{"formula": "MgZn2Al6", "sg": "C2/m", "xc": "r²SCAN", "elastic constant (C11) [GPa]": 113, "elastic constant (C12) [GPa]": 65.8, "elastic constant (C13) [GPa]": 60.4, "elastic constant (C22) [GPa]": 113, "elastic constant (C23) [GPa]": 67.1, "elastic constant (C33) [GPa]": 117}
{"formula": "Ni6Zn5Si", "sg": "Immm", "xc": "r²SCAN", "elastic constant (C11) [GPa]": 260, "elastic constant (C12) [GPa]": 149, "elastic constant (C13) [GPa]": 114, "elastic constant (C22) [GPa]": 214, "elastic constant (C23) [GPa]": 163, "elastic constant (C33) [GPa]": 254}